Simulation summary

Ta2N (P-31m) (-0.75% (0001) biaxial strain) was studied in r2SCAN meta-GGA, where its average DOS within approximately ±0.2 eV of the Fermi level equals 0.325 states/eV per atom, its energy relative to the unstrained structure equals 2.417 meV/atom and its average in-plane stress (σxx + σyy)/2 (tensile > 0) equals -3.677 GPa.
Within r2SCAN+rVV10, SnMoSe4 (P2/m) is found to have an average DOS within approximately ±0.2 eV of the Fermi level of 0.515 states/eV per atom.
Within WC, GeTe (Pm-3m) is found to have an average DOS within approximately ±0.2 eV of the Fermi level of 0.626 states/eV per atom and a mean Fermi speed of 9.896 10⁵ m/s.
Y2PN2 (I4/mmm) (on the lattice of U2PN2) was studied in DFT-LDA, where its average DOS within approximately ±0.2 eV of the Fermi level equals 0.908 states/eV per atom.
Within TM, Mg2Ni3Si (R-3m) (-1% [0001] uniaxial strain) is found to have an average DOS within approximately ±0.2 eV of the Fermi level of 0.384 states/eV per atom, an energy relative to the unstrained structure of 1.076 meV/atom and a stress along the uniaxial loading direction (positive for tension) of -2.511 GPa.
Within vdW-DF-cx, LuAuSi (P-6m2) (+0.75% [0001] uniaxial strain) is found to have an average DOS within approximately ±0.2 eV of the Fermi level of 0.278 states/eV per atom.
D019 V3Sn (P63/mmc) was studied in r2SCAN meta-GGA, where its average DOS within approximately ±0.2 eV of the Fermi level equals 1.160 states/eV per atom.
Within r2SCAN meta-GGA, Ta5Ti3 (Im-3m) is found to have an average DOS within approximately ±0.2 eV of the Fermi level of 1.695 states/eV per atom.
Within rev-vdW-DF2, Cu2V2Se3S3 (Pm) (under uniaxial strain of +1.5% in the [001] direction, other dimensions fixed) is found to have an average DOS within approximately ±0.2 eV of the Fermi level of 0.615 states/eV per atom, an energy relative to the unstrained structure of 1.284 meV/atom and a stress along the uniaxial loading direction (positive for tension) of 1.542 GPa.
CuAu5 (C2/m) was studied in DFT (PBEsol), where its average DOS within approximately ±0.2 eV of the Fermi level equals 0.283 states/eV per atom.
Au3Cu4Si (P4/mmm) was studied in WC, where its average DOS within approximately ±0.2 eV of the Fermi level equals 0.300 states/eV per atom.
Within MGGAC, Co7Pd2 (P-62m) is found to have an average DOS within approximately ±0.2 eV of the Fermi level of 0.820 states/eV per atom, a spin polarization P close to the Fermi level of -69.89 % and a largest single-site spin moment (m_max) of 2.001 μB.
Within r2SCAN+rVV10, MgHf2Ni4Al (P-3m1) is found to have an average DOS within approximately ±0.2 eV of the Fermi level of 0.599 states/eV per atom.
Within DFT (PBEsol), BeCu2PbTe4 (I-4) is found to have an average DOS within approximately ±0.2 eV of the Fermi level of 0.314 states/eV per atom.
Within BLYP, PtNi4Al5 (P4/m) is found to have an average DOS within approximately ±0.2 eV of the Fermi level of 0.374 states/eV per atom.
Ca2RuCoSn4 (Amm2) (+1.5% (001) biaxial strain) was studied in HSE06 hybrid DFT (remark: doubtful), where its average DOS within approximately ±0.2 eV of the Fermi level equals 0.414 states/eV per atom.